- Mg₃In₂GeO₈ in Cm: DFT (PBEsol) mean distance between the Mg site and its first-shell neighbors 2.000 Å
- Mg₄SnSiO₈ in P2/m: DFT (PBE) (remark: doubtful: the result may have an error that comes from the set-up or the analysis) mean distance between the Mg site and its first-shell neighbors 2.082 Å